DFT results

[PBEsol+D3(BJ)] Cd3Hg3Se2Te4 (C222): highest Gamma-point phonon wavenumber of the calculated cell = 196.6 cm-1
[GFN1-xTB (tight binding)] ordered Sn0.25Ge0.75 (Cm): highest Gamma-point phonon wavenumber of the calculated cell = 248.3 cm-1
[HSE] Ti3GaB (Pm-3m): highest Gamma-point phonon wavenumber of the calculated cell = 747.9 cm-1
[r²SCAN] ordered In0.5Ga0.25Al0.25As0.25P0.75 (Cm): highest Gamma-point phonon wavenumber of the calculated cell = 407.1 cm-1, enthalpy of mixing ΔH_mix from the Cm end members In2GaAlAs4 and In2GaAlP4 = 1.026 meV atom⁻¹
[r²SCAN] NaBiS2 (R-3m): highest Gamma-point phonon wavenumber of the calculated cell = 257.5 cm-1
[BEEF-vdW] Bi2O2Se (Immm), on the lattice of Bi2O2S: highest Gamma-point phonon wavenumber of the calculated cell = 477.5 cm-1
[HSE] MgVO2 (C2/m), +2% uniaxial strain along [100]: highest Gamma-point phonon wavenumber of the calculated cell = 567.0 cm-1, max. atomic spin moment ms = 2.364 Bohr magnetons, E_strain = 3.025 meV atom⁻¹, axial stress under uniaxial loading (tensile positive) = 5.023 GPa
[r²SCAN] Re2FeAl (Pmmm) (remark: doubtful): highest Gamma-point phonon wavenumber of the calculated cell = 385.4 cm-1